Calculated properties

| Crystal | Symmetry | System | Functional | Remark | Electron band mass [mₑ] | observed |
|---|---|---|---|---|---|---|
| BaBi2O4 | No. 227 | constrained to the BaLu2O4 lattice | DFT (r2SCAN) | - | 0.42 | - |
| Sr2Sc2O5 | No. 123 | constrained to the Sr2Lu2O5 lattice | DFT (PBEsol) | - | 0.77 | - |
| AuGaSe2 | No. 72 | - | SCAN | - | 0.16 | - |
| zinc(II) sulfide | No. 156 | +2% (10-10) biaxial strain | DFT (r2SCAN) | - | 0.19 | unstrained ZnS (phase not stated): electron mass = 0.28 m_e (300 K) |
| Sr2Se3 | P-1 | - | DFT (PBEsol) | - | 0.30 | - |
| BaCa2InO4F | No. 140 | - | DFT (r2SCAN) | - | 0.48 | - |
| C8H26Al2N4 | No. 2 | 6 GPa | DFT (LDA) | - | 1.40 | - |
| Cs2K2HgSb2 | R-3m | - | DFT (r2SCAN) | - | 0.30 | - |
| C18H24N2O4 | No. 2 | 2 GPa | rVV10 | doubtful | 0.98 | - |
| C9H9NO2 | No. 2 | -1.2% (001) biaxial strain | r2SCAN+D3(BJ)-ATM | doubtful | 1.50 | - |
| B2 caesium bromide | - | -2.4% (110) biaxial strain | vdW-DF2 | - | 0.31 | - |
| H6InGaN2F6 | No. 8 | -1% (001) biaxial strain | DFT (LDA) | - | 0.56 | - |